Calculated properties

- BiZnO2F [P4mm]: r²SCAN bulk modulus 70 GPa
- Pd5ZnP [P4/mmm]: r²SCAN bulk modulus 175 GPa